crystal; space group; functional; result; experiment
BeLi2Cl4; R-3, No. 148; DFT (r2SCAN); "ρ 1.72 g cm⁻³; ΔE vs. competing phases 24 meV atom⁻¹; atomisation energy per atom 3.61 eV/atom"; -
SnNb3CsSb4; P6/mmm, No. 191; DFT (r2SCAN); "ρ 6.10 g cm⁻³; ΔE vs. competing phases 2 meV atom⁻¹; atomisation energy per atom 4.10 eV/atom; D(EF) 0.25 per eV per atom"; -
Cs3Pt2Ge2Br; Cmcm; DFT (r2SCAN); "ρ 5.63 g cm⁻³; ΔE vs. competing phases 35 meV atom⁻¹; atomisation energy per atom 3.64 eV/atom; D(EF) 0.17 per eV per atom"; -
BePdSi; F-43m, No. 216; DFT (r2SCAN); "ρ 5.59 g cm⁻³; D(EF) 0.354 per eV per atom"; -
SnAc3; Pm-3m, No. 221; DFT (r2SCAN); "ρ 8.81 g cm⁻³; ΔE vs. competing phases 116 meV atom⁻¹; atomisation energy per atom 3.86 eV/atom; D(EF) 1.21 per eV per atom"; -
CaBF5; C2/c, No. 15; r2SCAN+rVV10; "ρ 2.39 g cm⁻³; atomisation energy per atom 5.42 eV/atom"; -
Cs3PO4; R3m, No. 160; DFT-PBEsol; ρ 4.70 g cm⁻³; -
ThRu2P2; I4/mmm; DFT (r2SCAN); "ρ 9.70 g cm⁻³; ΔE vs. competing phases 58 meV atom⁻¹; atomisation energy per atom 6.14 eV/atom; D(EF) 0.49 per eV per atom"; -
Sn2ZrO6; Cmmm, No. 65; DFT (r2SCAN); "ρ 6.33 g cm⁻³; ΔE vs. competing phases 27 meV atom⁻¹; atomisation energy per atom 5.72 eV/atom"; -
lizardite Mg3Si2O9H4; P6_3cm, No. 185; r2SCAN+rVV10; "ρ 2.62 g cm⁻³; ΔE vs. competing phases -6 meV atom⁻¹; atomisation energy per atom 5.24 eV/atom"; density = 2560 kg/m³ (antigorite)
SrCO3; R3m, No. 160; DFT (r2SCAN); "ρ 3.83 g cm⁻³; ΔE vs. competing phases 36 meV atom⁻¹; atomisation energy per atom 6.01 eV/atom"; SrCO3 (strontianite, Pnma): density = 3.72 g/cm³ (298 K)
ZnLi2Sb; Fm-3m, No. 225; r2SCAN+rVV10; "ρ 4.86 g cm⁻³; atomisation energy per atom 2.30 eV/atom; D(EF) 0.218 per eV per atom"; ZnLi2Sb (CuHg2Ti type, F-43m): density = 4.93 g/cm³ (Zn/Li disordered on two sites, X-ray diffraction)
Rb4ZnSbCl3; P4/nmm; hybrid DFT (HSE06); "ρ 3.29 g cm⁻³; ΔE vs. competing phases 23 meV atom⁻¹"; -
YbPt4Ge12; Im-3; DFT (r2SCAN); "ρ 9.39 g cm⁻³; atomisation energy per atom 4.53 eV/atom; D(EF) 0.504 per eV per atom"; -
Cs2TeSe2S2; C2/m, No. 12; r2SCAN+rVV10; "ρ 4.39 g cm⁻³; atomisation energy per atom 3.01 eV/atom"; -
PbIn4AgNa; P4/mmm, No. 123; r2SCAN+rVV10; "ρ 7.50 g cm⁻³; ΔE vs. competing phases 34 meV atom⁻¹; atomisation energy per atom 2.66 eV/atom; D(EF) 0.40 per eV per atom"; -